First-principles data

Formula; Space group; Method; Theoretical band gap [eV]
SnBaN2; R-3m, rhombohedral; hybrid DFT (HSE06); 1.79
HgAl2S4; Fd-3m; an optimally tuned hybrid with spin-orbit coupling; 2.78
TlNbB; Cmcm, orthorhombic; DFT (r2SCAN); 0.00
MoSi14PN32; P1; hybrid DFT (HSE06); 3.37
ZnHg3Te4; P-43m, cubic; hybrid DFT (HSE06); 0.49
In5NaSe4S4; F-43m, cubic; HSE06 with spin-orbit coupling; 0.46
AlIn3O6; Ia-3, cubic; hybrid DFT (HSE06); 3.14
ZrTe2; Pnma, orthorhombic; hybrid DFT (HSE06); 0.57